amorphous InGaZnO4, O atom (bonded to 2 Ga; to 1 In and 2 Ga without the defect; 3.15 Å from the defect) at an O vacancy (charge +2; the missing O was bonded to 2 Ga and 1 Zn; nearest metals Zn at 1.9 Å, Ga at 2.1 Å, Ga at 2.7 Å, In at 3.6 Å and Ga at 3.8 Å) / HSE06 on r²SCAN geometries (remark: such values missed their lab check; a learned potential made the glass; includes a lasting rearrangement of the glass) / ¹⁷O QCC (C_Q): 5.55 MHz